crystal	symmetry	theory	remark	result
MnMg15	P-6m2, #187	DFT (r2SCAN)	metallic, and in good metals electrons carry most of the heat	K/G 1.63; speed of sound (longitudinal) 6.12 km s⁻¹; transverse sound velocity 3.56 km s⁻¹; Debye velocity 3.95 km s⁻¹; Debye characteristic temperature 419 K; minimum lattice contribution to the thermal conductivity 0.94 W/m·K
Ga2Pd2Mg	P4/mbm, #127	DFT (r2SCAN)	-	first-neighbor distance r(Pd–Ga) 2.57 Å; first-neighbor distance r(Mg–Pd) 2.72 Å
Ni3Cr2TiP6O24	R3, #146	r2SCAN+U	-	Drude plasma frequency 0.29 eV; rms band velocity at the Fermi level 0.41 ×10⁵ m/s; ρ·λ 245 ×10⁻¹⁶ Ω m²; ωp,min 0.22 eV; highest plasma frequency ωp in any direction 0.33 eV; resistivity × MFP along the best axis 206 ×10⁻¹⁶ Ω m²
RhRu2Ta3	P4/mmm, #123	DFT (r2SCAN)	-	ΔHf -0.39 eV per atom
Pa2BaN4	Fd-3m, #227	DFT (r2SCAN)	-	volume per atom 18.8 Å³/atom
CdZnTeSe	Cc	r2SCAN+rVV10	-	Te 5p orbital occupancy per atom 5.1; occupied Te 5p band centre relative to the VBM -2.04 eV; Se 4p orbital occupancy per atom 5.2; occupied Se 4p band centre relative to the VBM -2.61 eV
Ra2P2S6	P21/c	r2SCAN+rVV10	-	EFG Vzz (Ra) 14.1 ×10²¹ V/m²; quadrupole asymmetry parameter for radium 0.38; EFG Vzz (P) -0.82 ×10²¹ V/m²; quadrupole asymmetry parameter for phosphorus 0.33
CsBF4	Pnma, #62	DFT (r2SCAN)	-	ΔE(VB1–VB2) 0.00 eV